DFT results

tetragonal MgCd₃S₄ (I-42m, #121) by r2SCAN meta-GGA → mass density 4.12 g/cm³, E_hull (compound itself excluded from the hull) 10 meV/atom, cohesive energy per atom 3.11 eV atom⁻¹
cubic Ti₃Sn (Pm-3m, #221) by r2SCAN+rVV10 → mass density 5.97 g/cm³, E_hull (compound itself excluded from the hull) 41 meV/atom, cohesive energy per atom 4.88 eV atom⁻¹, D(EF) 0.85 per eV per atom; vs lab value: Ti3Sn (P63/mmc): density 6 g/cm³
trigonal Mo₂TeSe₃ (P3m1, #156) by rev-vdW-DF2 → mass density 7.12 g/cm³, E_hull (compound itself excluded from the hull) 19 meV/atom
tetragonal Tl₂ZnSnTe₄ (I-42m, #121) by r2SCAN meta-GGA → mass density 6.99 g/cm³, E_hull (compound itself excluded from the hull) 4 meV/atom, cohesive energy per atom 2.63 eV atom⁻¹